DFT results

We ran r2SCAN+rVV10 on the reaction HF(g) → HF(surface, split or whole) on α-quartz SiO2(0001) with 9.7 F per nm², after adsorbing 2.8 HF per nm² (1.44 nm² cell) (remark: not checked against measurements; a rebuilt layer, which a real surface needn't reach) and found that its mean differential reaction energy over the range from zero to this coverage is -0.60 eV and its average reaction energy from 1.4 per nm² to this coverage is -0.64 eV.
When an O vacancy close to the o-HfO2(100)/a-SiO2 heterointerface (1.8 Å into the orthorhombic HfO2 from interface 1, at a site bonded to 3 Hf) is calculated with DFT-r2SCAN (remark: one site in one model; a metastable level in HSE06; the same calculation in HSE06 missed its lab check), the CTL (+1/0) relative to the o-HfO2 VBM is 3.23 eV, the CTL (0/-1) relative to the o-HfO2 VBM is 4.27 eV and the CTL (-1/-2) relative to the o-HfO2 VBM is 4.00 eV.
When helium at an interstitial site (He_i) in Ta [Im-3m, #229] (most stable site, He next to 4 Ta, He taken from He gas) is calculated with PBEsol on rescaled r2SCAN geometries (remark: not checked against measurements), the solution energy without ZPE correction is 3.35 eV and the dissolution energy with r2SCAN zero-point correction is 3.44 eV.
When the reaction SiH3N(CH3)2* → N(CH3)2* + SiH3* on Si-terminated PtSi(011) (axes b < a < c) precovered with 3.8 CH3 per nm² (1.58 nm² cell) is calculated with RPBE//rev-vdW-DF2, the ΔEa,app (covered − clean), with gas-phase reference states is 0.56 eV.
We ran DFT-HSE06 on the hydrogen-titanium pair (H_i–Ti_Ga) in beta-Ga2O3 (charge +1, spin 1/2, on the Ga site with 6 O at a mean 2.00 Å, about C1 symmetry, nucleus: Ga with 4 O at 1.83 to 1.86 Å, 3.33 Å from the atom with the most spin) and found that its integrated spin magnetization in the atom's Voronoi volume is 0.003 electrons, its s-orbital spin population in the atom's PAW sphere is 0.002 electrons and its l = 1 component of the spin population in the atom's PAW sphere is 0.002 electrons.
When V_O–F complex near the a-SiO2/a-InGaZnO4 interface, model 2 (3.2 Å into the amorphous InGaZnO4 from interface 1) is calculated with DFT-HSE06 (remark: one site in one model; a nearby site is lower; a lower state of another sort isn't counted; a lower structure may be missing; includes a wider rearrangement of the stack; not checked against measurements), the binding energy relative to interstitial F 7.0 Å into amorphous InGaZnO4, bound positive, Fermi level at the amorphous InGaZnO4 valence band edge is 3.48 eV.
We ran harmonic transition-state theory on r2SCAN+rVV10//rev-vdW-DF2 on the reaction Co(cyclo[C(CHCH3)CHCHCHCH])* → Co* + cyclo[C(CHCH3)CHCHCHCH]* on Co/Si-terminated CoSi2(110) (remark: the same calculation in rev-vdW-DF2 missed its lab check on barriers; the surface itself rearranges) and found that its log10 kf(200 °C) in s⁻¹ is 6.8, its log10 kf(300 °C) in s⁻¹ is 8.2 and its log10 kf(400 °C) in s⁻¹ is 9.1.
We ran DFT-r2SCAN on Cd on Y's site in rhombohedral YOF [R-3m] and found that its μ_Cd in the PAW sphere at defect charge state q = -4 is 0.02 Bohr magnetons.
When C on O's site with added H near the interface of amorphous HfO2 on amorphous InGaZnO4 (6.7 Å into the amorphous InGaZnO4 from interface 1) is calculated with DFT-r2SCAN (remark: one site in one model; one charge is only metastable; the passivant doesn't stay bonded at the defect; includes a wider rearrangement of the stack; an unsure charge correction; its depth differs with its charge; the same calculation in HSE06 missed its lab check), the defect level (+5/+4) above EV of a-InGaZnO4 is 3.98 eV.
When the hydrogen-sulfur pair (H_i–S_O) in monoclinic HfO2 [P21/c, #14] (charge 0, spin 1/2, on the O site with 3 Hf at a mean 2.08 Å, about C1 symmetry, nucleus: O with 3 Hf at 2.05 to 2.11 Å and 1 H at 2.31 Å, 2.31 Å from the atom with the most spin) is calculated with r2SCAN on HSE06 geometries (remark: this charge is never the stable one; in a test radical the isotropic part was over 25% off the all-electron value), the a_iso(¹⁷O) is -6.83 MHz and the anisotropic ¹⁷O hyperfine coupling constant b (A∥ = a + 2b) is -3.09 MHz.
We ran transition-state theory on rev-vdW-DF2//r2SCAN+rVV10 on the reaction N-H* + SiHCl3 → N-SiHCl2* + HCl (first ligand exchange) on β-Si3N4 (0001) surface with NH2 and NH densities of 6.0 and 6.0 nm⁻², respectively (1.50 nm² cell) (remark: r2SCAN+rVV10 missed its lab check on barriers; a lower path may exist) and found that its log10(k/s⁻¹) from the adsorbed state at 100 °C is 9.0 and its log10(k/s⁻¹) from the adsorbed state at 200 °C is 9.6.
When O diffusion along the Σ11 (113)[1-10] symmetric tilt grain boundary in fcc Ir is calculated with DFT-r2SCAN (remark: this method missed its lab check), the Q ∥ [1-10] (incl. any defect formation) is 1.94 eV, the Q ∥ [33-2] (incl. any defect formation) is 2.44 eV, the activation energy in the easiest direction minus the bulk value is -0.92 eV and the activation energy in the easiest direction minus the bulk value, plus the segregation energy is -1.53 eV.